- Li3OI (Cmcm, No. 63): r²SCAN+D4 formation energy per atom -1.7 eV atom⁻¹
- B2 TiOs (Pm-3m), (100) surface: DFT (PBE) WF 3.4 eV
- ZrO2: monoclinic ZrO2 with 1 Cl, 1 Nb and 1 O added, and 1 Zr removed, structure 33f4cc: PBEsol ΔE vs. initial structure -0.38 eV
- Tl3AsSe4 (I-43m, No. 217): r2SCAN meta-GGA computed bandgap energy 1.0 eV